DFT results

r2SCAN+D3(BJ)-ATM gives O substituting for N in TiTaN (space group P3m1) (1 in 9) a density of states within about 0.4 eV of the Fermi level of 0.332 states/eV per atom.
r2SCAN meta-GGA predicts that Ag substituting for Pd (next to 2 Co, 5 Ni and 5 Pd) in Co2Pd3Ni3 (space group Cm) (1 in 9) has a density of states within about 0.4 eV of the Fermi level of 0.982 states/eV per atom, a spin polarisation near the Fermi level of -70.80 %, a net spin moment of the cell of 20.94 μB and a largest spin moment on one atom of 2.140 μB.
vdW-DF2 predicts that Ba3CaO9Ru2 (space group P-3m1) has a density of states within about 0.4 eV of the Fermi level of 0.628 states/eV per atom.
DFT-LDA gives Ni2ZrGe2 (space group P4/nmm) a density of states within about 0.4 eV of the Fermi level of 0.542 states/eV per atom.